DFT results

FePdF₅ (C2/c); r2SCAN+U; ρ_calc 4.57 g/cm3; E_hull (compound itself excluded from the hull) 45 meV per atom